monoclinic Zr₂Nb₂B₃ [C2/m], in the Zr₂Nb₂C₃ lattice by DFT-HSE06 → mean density of states in a window of roughly ±0.2 eV centred on EF 0.361 states/eV per atom
monoclinic Nb₂BiS₆ [C2/m], (001) in-plane biaxial strain of -0.5% by DFT-HSE06 → mean density of states in a window of roughly ±0.2 eV centred on EF 0.097 states/eV per atom
cubic Hg₇Al [Fm3̄m] by r2SCAN+SOC → mean density of states in a window of roughly ±0.2 eV centred on EF 0.294 states/eV per atom
VFeIr2 [Pmmm] by TM → mean density of states in a window of roughly ±0.2 eV centred on EF 0.950 states/eV per atom, Fermi velocity averaged over the Fermi surface 3.559 10⁵ m/s, spin polarization P close to the Fermi level -13.93 %, largest atomic spin magnetic moment 2.597 μB